First-principles data

| Compound | Space group | Case | Method | Remark | Result |
|---|---|---|---|---|---|
| Ta10Ge7 | P-31m | (11-20) surface, 7.7 Å film | r²SCAN+rVV10+SOC | - | density of states within about 0.2 eV of the Fermi level 0.477 states/eV per atom |
| tetragonal Mg$_{2}$HfGa$_{5}$ (100) surface | I4/mmm, tetragonal | film thickness 4.0 Å | HSE06 hybrid DFT | - | density of states within about 0.2 eV of the Fermi level 0.523 states/eV per atom |
| PtSi | - | (101) film, about 8 Å thick, with Pd for the outermost Pt | HSE06 hybrid DFT | - | density of states within about 0.2 eV of the Fermi level 0.348 states/eV per atom |
| LaCoNiAs$_{2}$ | - | (100) thin film, around 8 angstroms thick, outermost lanthanum swapped out for praseodymium | DFT (PBEsol) | - | density of states within about 0.2 eV of the Fermi level 1.381 states/eV per atom; spin polarisation near the Fermi level 36.84 %; largest spin moment on one atom 2.117 μB |
| tetragonal Fe$_{4}$PtPd$_{2}$Ni$_{3}$ (110) surface | P4mm, tetragonal | film thickness 3.7 Å | r2SCAN meta-GGA | - | density of states within about 0.2 eV of the Fermi level 0.713 states/eV per atom; spin polarisation near the Fermi level -55.83 %; largest spin moment on one atom 3.343 μB |
| Hf$_{4}$TiC$_{5}$ | - | (100) thin film, t$_{film}$ ≈ 7 Å, surface ∥ parent {310}_cubic, outermost C → B | HSE06 hybrid DFT | - | density of states within about 0.2 eV of the Fermi level 0.199 states/eV per atom |
| rhombohedral MnNiSe$_{3}$ (10$\bar{1}$1) surface | R$\bar{3}$, rhombohedral | film thickness 10.1 Å | rMS-RPBEl | doubtful | density of states within about 0.2 eV of the Fermi level 0.500 states/eV per atom; spin polarisation near the Fermi level 10.48 %; largest spin moment on one atom 3.216 μB |
| tetragonal Hf$_{8}$Si (100) surface | I4/mmm, tetragonal | film thickness 9.3 Å | r2SCAN meta-GGA | - | density of states within about 0.2 eV of the Fermi level 0.905 states/eV per atom |
| AgAl3 | P4/nmm | (100) surface, 5.7 Å film | DFT (PBEsol) | - | density of states within about 0.2 eV of the Fermi level 0.352 states/eV per atom |
| cubic V$_{2}$MoCr (110) surface | Fm$\bar{3}$m, cubic | film thickness 8.4 Å | HSE06 hybrid DFT | - | density of states within about 0.2 eV of the Fermi level 0.761 states/eV per atom |
| Mg3Y2Sc | P4/mmm | (110) surface, 10.4 Å film | r2SCAN meta-GGA | - | density of states within about 0.2 eV of the Fermi level 1.376 states/eV per atom |
| Nb3VGa2C2 | P3m1 | (11-20) surface, 6.1 Å film | DFT (PBEsol) | - | density of states within about 0.2 eV of the Fermi level 0.711 states/eV per atom |
| Zr8Cu | I4/mmm | (001) surface, 8.4 Å film | DFT-LDA | - | density of states within about 0.2 eV of the Fermi level 1.199 states/eV per atom |
| monoclinic Hf$_{3}$TaNb$_{2}$C$_{6}$ (010) surface | C2/m, monoclinic | film thickness 9.6 Å | DFT (PBEsol) | - | density of states within about 0.2 eV of the Fermi level 0.349 states/eV per atom |
| hexagonal Zr$_{3}$PtPd$_{2}$Al$_{3}$ (10$\bar{1}$0) surface | P$\bar{6}$2m, hexagonal | film thickness 17.9 Å | DFT (PBEsol) | - | density of states within about 0.2 eV of the Fermi level 0.705 states/eV per atom |
| hexagonal AgGa$_{3}$Al | P6$_{3}$mc, hexagonal | - | r2SCAN meta-GGA | doubtful | density of states within about 0.2 eV of the Fermi level 0.316 states/eV per atom |